Q: What does vdW-DF give for BaSr3Zn2 (P4mm) (remark: doubtful: it includes the strain energy of another functional's geometry)?
A: The formation energy from the elements is -0.14 eV per atom.